Sb2Te3 (space group R-3m, No. 166), tetradymite structure, uniaxial tension along [0001], other stresses relaxed / r2SCAN+rVV10 / ΔV/V0 at 1% tensile strain: 0.6 % / ΔV/V0 at 2.5% tensile strain: 1.7 % / ΔV/V0 at 5% tensile strain: 3.5 % / ΔV/V0 at 7.5% tensile strain: 5.5 % / ΔV/V0 at 8.8% tensile strain: 6.6 % / ΔV/V0 at 10% tensile strain: 7.8 %
molecular O2 interstitial defect in amorphous InGaO (In/Ga = 1/5), located by a void, where at net charge 0 it sits as triplet molecular O2, one end forming a 2.55 Å In–O bond and the other O free of metal bonds / HISS (remark: a learned potential made the glass; not checked against measurements, and a related check on crystals missed; one site in one model; includes a lasting rearrangement of the glass) / Ec − ε(0/2-): 1.41 eV / Ec − ε(0/1-): 1.59 eV
Σ5 (310)[001] symmetric tilt CSL boundary in L1₂ Al3Sc with Al substituted by Zn, Γ = 1/1.06 atoms/nm² / DFT (PBEsol) (remark: not checked against measurements) / solute-induced change in the work of separation per solute atom in the Rice-Wang model, lowest-energy site on either fracture surface (negative = embrittling): 0.13 eV
IrO2 (space group P4_2/mnm, No. 136), C diffusing interstitially, ground state C_O with the O atom pushed out, slow direction lying in (001) / r2SCAN + harmonic transition-state theory (remark: not checked against measurements; most of the impurity would be trapped at vacancies, so a measured diffusivity would be lower) / log10 diffusivity (m²/s, T = 100 °C): -30.8 / log10 diffusivity (m²/s, T = 400 °C): -20.1 / log10 diffusivity (m²/s, T = 800 °C): -15.2 / activation energy for diffusion from the Arrhenius slope at 400 °C: 1.76 eV / base-10 logarithm of the Arrhenius prefactor for diffusion in m²/s at 400 °C: -6.9